DFT results

Task: estimate the r²SCAN0 result for SnPtS2Se2 (P3m1).
Answer: theoretical largest gap near E_F 1.800 eV and theoretical E_LUMO − E_HOMO 1.800 eV

Q: What does PET-MAD-S 1.6 (machine-learned potential) give for the (010) surface of SnSi2Ge3 (Imm2) (18.2 Å film, hydrogen-capped)?
A: The E_surf with the bulk solid and H2 molecules as reference states is 0.335 J m⁻².